- F6KTa (Fm-3m, no. 225): DFT-PBEsol lowest optical phonon frequency at Γ (imaginary shown as negative) 15.86 1/cm, average high-frequency dielectric constant 1.742, static refractive index n(0) averaged over directions 1.320, birefringence Δn (ne − no) 0.000
- CrB2 (P63/mmc): DFT-HSE06 lowest optical phonon frequency at Γ (imaginary shown as negative) 164.2 1/cm
- L12 InPt3 (Pm-3m, no. 221), +1.6% (111) biaxial strain: DFT-r2SCAN lowest optical phonon frequency at Γ (imaginary shown as negative) 89.29 1/cm
- Al2Se5 (I4/m, no. 87), biaxially strained by +1% in the (001) plane, cell otherwise fixed: DFT-r2SCAN lowest optical phonon frequency at Γ (imaginary shown as negative) 88.63 1/cm, average high-frequency dielectric constant 7.992, static refractive index n(0) averaged over directions 2.827, birefringence Δn (ne − no) -0.711
- CdNi2Zr (P4/mmm, no. 123): DFT-PBEsol lowest optical phonon frequency at Γ (imaginary shown as negative) 104.5 1/cm, phonon contribution to the basal-plane electrical resistivity at room temperature 27.51 μΩ-cm, phonon-limited electrical resistivity ρc at room temperature 32.77 μΩ-cm, λe-ph 0.621, electron MFP at room temperature 4.101 nm
- black P, uniaxial strain ∥ [100]: -0.75%: DFT (LDA) lowest optical phonon frequency at Γ (imaginary shown as negative) 109.5 1/cm
- Y6AlGaSe4 (C2/m): DFT-r2SCAN lowest optical phonon frequency at Γ (imaginary shown as negative) 87.03 1/cm
- BNbS (R-3m, no. 166), same cell size and shape as NbBSe: r2SCAN+D3(BJ) lowest optical phonon frequency at Γ (imaginary shown as negative) 133.1 1/cm
- Al8La3Y (P3m1, no. 156): DFT-PBEsol lowest optical phonon frequency at Γ (imaginary shown as negative) 90.44 1/cm, phonon contribution to the basal-plane electrical resistivity at room temperature 68.97 μΩ-cm, phonon-limited electrical resistivity ρc at room temperature 60.41 μΩ-cm, λe-ph 0.658, electron MFP at room temperature 2.993 nm
- B4Mn (Pnnm, no. 58): DFT-PBEsol lowest optical phonon frequency at Γ (imaginary shown as negative) 278.3 1/cm
- BGa3N2P2 (P3m1, no. 156), same cell size and shape as Al3BN2P2: DFT-PBEsol lowest optical phonon frequency at Γ (imaginary shown as negative) 64.53 1/cm
- CCsN (Pmmn, no. 59): optB88-vdW lowest optical phonon frequency at Γ (imaginary shown as negative) 32.26 1/cm
- AlCo3W2 (Cmmm, no. 65), same cell size and shape as Ti2Co3Al: PET-OMat-S (machine-learned potential) lowest optical phonon frequency at Γ (imaginary shown as negative) 19.55 1/cm
- AsNbP (P4/nmm, no. 129): PET-OMat-S (machine-learned potential) lowest optical phonon frequency at Γ (imaginary shown as negative) 115.7 1/cm
- Ga3HfRh6Zr2 (Immm, no. 71), under an applied pressure of 7.5 GPa: SevenNet-0 (machine-learned potential) lowest optical phonon frequency at Γ (imaginary shown as negative) 63.34 1/cm
- LaO8ScTa2 (C2, no. 5), same cell size and shape as LaLuTa2O8: MACE-MPA-0 (machine-learned potential) lowest optical phonon frequency at Γ (imaginary shown as negative) 64.11 1/cm